DFT results

Calculations on Lu-Nb co-doped m-HfO2 (P21/c), 3.12 cat% Lu and 3.12 cat% Nb (cell and ions relaxed to zero stress, single Hf30LuNbO64 SQS cell) with hybrid DFT (HSE06) (remark: not checked against measurements) yield an average ion-clamped dielectric constant ε_∞ of 4.30.
With r²SCAN+rVV10, we obtain for tetragonal P42/nmc Hf0.5Zr0.5O2 with Y and P substituting 9.38% and 9.38% of the cations, respectively (cell and ions relaxed to zero stress, single Hf13Zr13Y3P3O64 SQS cell) (remark: not checked against measurements; the tetragonal cell is distorted, and is tetragonal only on average) an average ion-clamped dielectric constant ε_∞ of 4.61.
With hybrid DFT (HSE06), we obtain for the tetragonal (P42/nmc) phase of HfO2 doped with Ni on 6.25% of cation sites, with 3.12% of the O sites vacant for charge compensation (cell and ions relaxed to zero stress, single Hf30Ni2O62 SQS cell) (remark: not checked against measurements; the tetragonal cell is distorted, and is tetragonal only on average) an average ion-clamped dielectric constant ε_∞ of 4.38.
With DFT (r2SCAN), we obtain for La,Al-codoped polar orthorhombic (Pca2_1) HfO2 with La on 3.12% and Al on 3.12% of the cation sites and compensating vacancies on 1.56% of the O sites (cell and ions relaxed to zero stress, single Hf30LaAlO63 SQS cell) (remark: not checked against measurements) an average ion-clamped dielectric constant ε_∞ of 4.67.
With DFT (PBEsol), we obtain for monoclinic P21/c HfO2 with 18.8% cation-site Er doping and 4.69% of O sites vacant for charge compensation (cell and ions relaxed to zero stress, single Hf26Er6O61 SQS cell) (remark: not checked against measurements) an average ion-clamped dielectric constant ε_∞ of 4.75.
With DFT (PBEsol), we obtain for monoclinic P21/c HfO2 with 12.5% cation-site Gd doping and 3.12% of O sites vacant for charge compensation (cell and ions relaxed to zero stress, single Hf28Gd4O62 SQS cell) (remark: not checked against measurements) an average ion-clamped dielectric constant ε_∞ of 4.84.
With hybrid DFT (HSE06), we obtain for Al,Ge-codoped polar orthorhombic (Pca2_1) HfO2 with Al on 12.5% and Ge on 6.25% of the cation sites and compensating vacancies on 3.12% of the O sites (cell and ions relaxed to zero stress, single Hf26Al4Ge2O62 SQS cell) (remark: not checked against measurements; the polar phase is strongly distorted) an average ion-clamped dielectric constant ε_∞ of 4.20.
Calculations on the tetragonal (P42/nmc) phase of Hf0.5Zr0.5O2 doped with Bi on 18.8% of cation sites, with 4.69% of the O sites vacant for charge compensation (cell and ions relaxed to zero stress, single Hf13Zr13Bi6O61 SQS cell) with DFT (PBEsol) (remark: not checked against measurements; the tetragonal cell is distorted, and is tetragonal only on average) yield an average ion-clamped dielectric constant ε_∞ of 5.69.
With DFT (PBEsol), we obtain for monoclinic P21/c Hf0.5Zr0.5O2 with 12.5% cation-site Cr doping and 3.12% of O sites vacant for charge compensation (cell and ions relaxed to zero stress, single Hf14Zr14Cr4O62 SQS cell) (remark: not checked against measurements) an average ion-clamped dielectric constant ε_∞ of 5.37.
With DFT (r2SCAN), we obtain for tetragonal (P42/nmc) HfO2 with Al on 12.5% of the cation sites and compensating vacancies on 3.12% of the O sites, with the dopants filling adjacent cation planes in turn, normal to the polar phase's c axis (stress-free, Hf28Al4O62 cell) (remark: not checked against measurements; the tetragonal cell is distorted, and is tetragonal only on average) an average ion-clamped dielectric constant ε_∞ of 4.42.
Calculations on Ce-doped t-ZrO2 (P42/nmc, 6.25% Ce on cation sites) (Zr30Ce2O64 SQS supercell, one configuration, matched to the polar phase's (001) plane at -3% biaxial strain, own lowest-energy orientation) with DFT-LDA (remark: not checked against measurements) yield an average ion-clamped dielectric constant ε_∞ of 5.75.
With r²SCAN+rVV10, we obtain for the tetragonal (P42/nmc) phase of HfO2 doped with Pb on 6.25% of cation sites, with 3.12% of the O sites vacant for charge compensation (cell and ions relaxed to zero stress, single Hf30Pb2O62 SQS cell) (remark: not checked against measurements; the tetragonal cell is distorted, and is tetragonal only on average) an average ion-clamped dielectric constant ε_∞ of 4.81.
With DFT (r2SCAN), we obtain for polar orthorhombic (Pca21) HfO2 with Fe on 12.5% of the cation sites and compensating vacancies on 3.12% of the O sites (stress-free, one quasi-random Hf28Fe4O62 cell) (remark: not checked against measurements) an average ion-clamped dielectric constant ε_∞ of 4.85.
With hybrid DFT (HSE06), we obtain for HfO2:(La,F) in the polar Pca2₁ phase, 3.12% cation-site La and 1.56% anion-site F (cell and ions relaxed to zero stress, single Hf31LaO63F SQS cell) (remark: not checked against measurements) an average ion-clamped dielectric constant ε_∞ of 4.39.
With r²SCAN+rVV10, we obtain for P21/c-phase Hf0.5Zr0.5O2 with 6.25% of cation sites La, 3.12% of cation sites Ti and 1.56% of O sites vacant to compensate charge (cell and ions relaxed to zero stress, single Zr15Hf14La2TiO63 SQS cell) (remark: not checked against measurements) an average ion-clamped dielectric constant ε_∞ of 4.75.
With r²SCAN+rVV10, we obtain for the tetragonal (P42/nmc) phase of Hf0.5Zr0.5O2 doped with Lu on 6.25% of cation sites, with 1.56% of the O sites vacant for charge compensation (Hf15Zr15Lu2O63 SQS supercell, one configuration, matched to the polar phase's (001) plane at +2% biaxial strain, own lowest-energy orientation) (remark: not checked against measurements; the tetragonal cell is distorted, and is tetragonal only on average) an average ion-clamped dielectric constant ε_∞ of 4.60.
Calculations on monoclinic P21/c HfO2 with 6.25% cation-site Er doping and 1.56% of O sites vacant for charge compensation (cell and ions relaxed to zero stress, single Hf30Er2O63 SQS cell) with DFT (r2SCAN) (remark: not checked against measurements) yield an average ion-clamped dielectric constant ε_∞ of 4.48.
With DFT (PBEsol), we obtain for tetragonal (P42/nmc) Hf0.5Zr0.5O2 with Sc on 3.12% of the cation sites and P on 3.12% of the cation sites (stress-free, one quasi-random Hf15Zr15ScPO64 cell) (remark: not checked against measurements) an average ion-clamped dielectric constant ε_∞ of 5.30.
With r²SCAN+rVV10, we obtain for monoclinic P21/c ZrO2 with 9.38% cation-site Be doping and 4.69% of O sites vacant for charge compensation (cell and ions relaxed to zero stress, single Zr29Be3O61 SQS cell) (remark: not checked against measurements) an average ion-clamped dielectric constant ε_∞ of 4.61.
With DFT (r2SCAN), we obtain for the tetragonal (P42/nmc) phase of Hf0.5Zr0.5O2 doped with Ga on 6.25% of cation sites, with 1.56% of the O sites vacant for charge compensation (Hf15Zr15Ga2O63 SQS supercell, one configuration, matched to the polar phase's (111) plane at +1% biaxial strain, own lowest-energy orientation) (remark: not checked against measurements; the tetragonal cell is distorted, and is tetragonal only on average) an average ion-clamped dielectric constant ε_∞ of 4.81.
Calculations on Al,Si-codoped polar orthorhombic (Pca2_1) ZrO2 with Al on 6.25% and Si on 3.12% of the cation sites and compensating vacancies on 1.56% of the O sites (cell and ions relaxed to zero stress, single Zr29Al2SiO63 SQS cell) with hybrid DFT (HSE06) (remark: not checked against measurements; the polar phase is strongly distorted) yield an average ion-clamped dielectric constant ε_∞ of 4.54.
With DFT (PBEsol), we obtain for the tetragonal (P42/nmc) phase of ZrO2 doped with Ga on 6.25% of cation sites, with 1.56% of the O sites vacant for charge compensation (cell and ions relaxed to zero stress, single Zr30Ga2O63 SQS cell) (remark: not checked against measurements) an average ion-clamped dielectric constant ε_∞ of 5.50.
Calculations on tetragonal (P42/nmc) ZrO2 with Ti on 12.5% of the cation sites (stress-free, one quasi-random Zr28Ti4O64 cell) with r²SCAN+rVV10 (remark: not checked against measurements) yield an average ion-clamped dielectric constant ε_∞ of 5.22.
With DFT (r2SCAN), we obtain for ZrO2 (polar orthorhombic Pca2₁) doped with Be on 6.25% of the cation sublattice and charge-balanced by vacancies on 3.12% of O sites (cell and ions relaxed to zero stress, single Zr30Be2O62 SQS cell) (remark: not checked against measurements) an average ion-clamped dielectric constant ε_∞ of 4.84.